{"compound": "zinc-blende Ge₀.₅Si₀.₅", "space_group": "F-43m", "system": "Mn on the Si site (MnSi)", "method": "the study of a defect (r2SCAN, against HSE06's band edges)", "ΔHf of the defect at EF = E_VBM + Eg/2 in its most favorable growth limit [eV]": 1.97}
{"compound": "Al₂CTe", "space_group": "I-42d", "system": "Be interstitial (Beᵢ)", "method": "the study of a defect (r2SCAN, against HSE06's band edges)", "ΔHf of the defect at EF = E_VBM + Eg/2 in its most favorable growth limit [eV]": 0.77, "midgap interstitial formation energy E_form relative to the elemental phase [eV]": 0.58}
{"compound": "AgAsS", "space_group": "Pnma", "system": "O interstitial (Oᵢ)", "method": "the study of a defect (r2SCAN, against HSE06's band edges)", "ΔHf of the defect at EF = E_VBM + Eg/2 in its most favorable growth limit [eV]": 1.24, "midgap interstitial formation energy E_form relative to the elemental phase [eV]": -0.87}
{"compound": "Pb₂SbI", "space_group": "R-3m", "system": "H interstitial (Hᵢ)", "method": "the study of a defect (r2SCAN+rVV10, against HSE06's band edges)", "ΔHf of the defect at EF = E_VBM + Eg/2 in its most favorable growth limit [eV]": 1.46}
{"compound": "Hf₇SiO₁₆", "space_group": "P1", "system": "Be interstitial (Beᵢ)", "method": "the study of a defect (r2SCAN, against HSE06's band edges)", "ΔHf of the defect at EF = E_VBM + Eg/2 in its most favorable growth limit [eV]": -0.68, "midgap interstitial formation energy E_form relative to the elemental phase [eV]": -1.98}
{"compound": "MgCdSi2As4", "space_group": "I-4", "system": "Li on Cd's site", "method": "the study of a defect (r2SCAN, against HSE06's band edges)", "ΔHf of the defect at EF = E_VBM + Eg/2 in its most favorable growth limit [eV]": 0.16, "E_form (lowest-energy defect site, midgap EF, growth conditions favouring the defect) [eV]": 0.16}
{"compound": "WSe₂", "space_group": "P6₃/mmc", "system": "N interstitial (Nᵢ)", "method": "the study of a defect (r2SCAN+rVV10, against HSE06's band edges)", "ΔHf of the defect at EF = E_VBM + Eg/2 in its most favorable growth limit [eV]": 3.26, "midgap interstitial formation energy E_form relative to the elemental phase [eV]": 2.23}
{"compound": "MgB9N", "space_group": "R-3m", "system": "Cu on Mg's site", "method": "the study of a defect (r2SCAN, against HSE06's band edges, with one trapped carrier's self-interaction removed)", "ΔHf of the defect at EF = E_VBM + Eg/2 in its most favorable growth limit [eV]": 0.63, "E_form (lowest-energy defect site, midgap EF, growth conditions favouring the defect) [eV]": 0.63}
{"compound": "Sc₂S₃", "space_group": "Fddd", "system": "P on the S site (PS)", "method": "the study of a defect (r2SCAN, against HSE06's band edges)", "ΔHf of the defect at EF = E_VBM + Eg/2 in its most favorable growth limit [eV]": 1.55}
{"compound": "CaFe2O4-type CaGa₂O₄", "system": "Cu on the Ga site (CuGa)", "method": "the study of a defect (r2SCAN, against HSE06's band edges)", "ΔHf of the defect at EF = E_VBM + Eg/2 in its most favorable growth limit [eV]": 0.63}
{"compound": "BeGeSb₂", "space_group": "I-42d", "system": "S interstitial (Sᵢ)", "method": "the study of a defect (r2SCAN+rVV10, against HSE06's band edges)", "ΔHf of the defect at EF = E_VBM + Eg/2 in its most favorable growth limit [eV]": 3.53, "midgap interstitial formation energy E_form relative to the elemental phase [eV]": 1.05}
{"compound": "ordered BeSiAs₁.₅P₀.₅", "space_group": "C2", "system": "Ga on the Si site (GaSi)", "method": "the study of a defect (r2SCAN, against HSE06's band edges)", "ΔHf of the defect at EF = E_VBM + Eg/2 in its most favorable growth limit [eV]": 0.08}
{"compound": "1T-TiS₂", "space_group": "P-3m1", "system": "Ag interstitial (Agᵢ)", "method": "the study of a defect (r2SCAN+rVV10, against HSE06's band edges)", "ΔHf of the defect at EF = E_VBM + Eg/2 in its most favorable growth limit [eV]": 0.04, "midgap interstitial formation energy E_form relative to the elemental phase [eV]": 0.04}
{"compound": "LuAP (LuAlO₃)", "system": "Se interstitial (Seᵢ)", "method": "the study of a defect (r2SCAN, against HSE06's band edges)", "ΔHf of the defect at EF = E_VBM + Eg/2 in its most favorable growth limit [eV]": 10.28, "midgap interstitial formation energy E_form relative to the elemental phase [eV]": 10.28}
{"compound": "Rb2US4", "space_group": "I4/mmm", "system": "interstitial Fe", "method": "the study of a defect (r2SCAN+rVV10, against HSE06's band edges)", "ΔHf of the defect at EF = E_VBM + Eg/2 in its most favorable growth limit [eV]": 1.19, "midgap interstitial formation energy E_form relative to the elemental phase [eV]": -0.51}
{"compound": "Sr₄Ti₃O₁₀", "space_group": "I4/mmm", "system": "Sb on the Ti site (SbTi)", "method": "the study of a defect (r2SCAN, against HSE06's band edges)", "ΔHf of the defect at EF = E_VBM + Eg/2 in its most favorable growth limit [eV]": -1.06}
{"compound": "As₄S₄", "space_group": "C2/c", "system": "H interstitial (Hᵢ)", "method": "the study of a defect (r2SCAN+rVV10, against HSE06's band edges)", "ΔHf of the defect at EF = E_VBM + Eg/2 in its most favorable growth limit [eV]": 1.59}
{"compound": "ZB InP", "system": "Co on the In site (CoIn)", "method": "the study of a defect (r2SCAN, against HSE06's band edges)", "ΔHf of the defect at EF = E_VBM + Eg/2 in its most favorable growth limit [eV]": 1.69}
{"compound": "AgBC₄N₄", "space_group": "P-43m", "system": "H interstitial (Hᵢ)", "method": "the study of a defect (r2SCAN, against HSE06's band edges)", "ΔHf of the defect at EF = E_VBM + Eg/2 in its most favorable growth limit [eV]": 1.63}
{"compound": "Bi₄SiSe₇", "space_group": "P-3m1", "system": "Cu interstitial (Cuᵢ)", "method": "the study of a defect (r2SCAN+rVV10, against HSE06's band edges)", "ΔHf of the defect at EF = E_VBM + Eg/2 in its most favorable growth limit [eV]": -0.28, "midgap interstitial formation energy E_form relative to the elemental phase [eV]": -0.34}
{"compound": "Ti(CO₃)₂", "space_group": "P2₁/c", "system": "H interstitial (Hᵢ)", "method": "the study of a defect (r2SCAN+rVV10, against HSE06's band edges, with one trapped carrier's self-interaction removed)", "ΔHf of the defect at EF = E_VBM + Eg/2 in its most favorable growth limit [eV]": -0.56}
{"compound": "orthorhombic Sc₂Mo₃O₁₂", "system": "Cl interstitial (Clᵢ)", "method": "the study of a defect (r2SCAN, against HSE06's band edges)", "ΔHf of the defect at EF = E_VBM + Eg/2 in its most favorable growth limit [eV]": 1.93, "formation energy of interstitial Cl at mid-gap, referenced to elemental Cl [eV]": 0.73}
{"compound": "Ag₂SiSe₃", "space_group": "Cmc2₁", "system": "Sb on the Se site (SbSe)", "method": "the study of a defect (r2SCAN+rVV10, against HSE06's band edges)", "ΔHf of the defect at EF = E_VBM + Eg/2 in its most favorable growth limit [eV]": 0.87}
{"compound": "4H-SiC", "system": "Cd on the Si site (CdSi)", "method": "the study of a defect (r2SCAN, against HSE06's band edges)", "ΔHf of the defect at EF = E_VBM + Eg/2 in its most favorable growth limit [eV]": 5.30, "E_form (lowest-energy defect site, midgap EF, growth conditions favouring the defect) [eV]": 5.30}